DFT results

[DFT-LDA] ClHSZr (R3m, No. 160) (remark: without LO-TO splitting): maximum zone-center phonon frequency (no LO-TO splitting) = 1418 cm-1